Calculations on gaseous MnCp(CO)(PF3)⁻ (doublet, anion of: carbonyl(cyclopentadienyl)(trifluorophosphine)manganese) with ωB97X-D3(BJ) yield a Hirshfeld spin on the bound CO of -0.14 and a trifluorophosphine ligand spin population (Hirshfeld) of -0.09. Calculations on the reaction Se-Se + HBr → Se-Br + H-Se of one molecule with one Se-Se bond in amorphous GeSe2 network (at one 2.41 Å bond picked for a low transition state, with the attacked Se bonded to 1 Ge and 1 Se, and the leaving Se to 1 Ge and 1 Se at an angle of 86° to the bond, in the product) with r²SCAN+rVV10 (remark: a learned potential made the glass) yield an attacked selenium to leaving selenium distance of 3.63 Å, a distance from the molecule-derived Br to the attacked Se site of 2.39 Å, a Br(molecule)–H(transferred) distance of 2.51 Å and a d(Se_leaving–H_transferred) of 1.47 Å. With transition-state theory on rev-vdW-DF2 with r²SCAN+rVV10's prefactor, we obtain for a lone germanium adatom on a hexagonal BN monolayer (remark: the same calculation in r2SCAN+rVV10 missed its lab check on barriers) a k_hop per path along the easiest direction (T = 25 °C) of 2.2e+07 s⁻¹, a k_hop per path along the easiest direction (T = 100 °C) of 2.7e+08 s⁻¹, a k_hop per path along the easiest direction (T = 250 °C) of 4.7e+09 s⁻¹ and a k_hop per path along the easiest direction (T = 400 °C) of 2.3e+10 s⁻¹. With GGA-PBEsol, we obtain for Ni substituting for Sc at the Σ5 (310)[001] symmetric tilt grain boundary in L12 Al3Sc (one solute atom per 1.06 nm²) (remark: not checked against measurements) a Rice-Wang change in cleavage work per impurity atom (negative when embrittling), impurity at its minimum-energy site on either cleaved surface of -0.29 eV.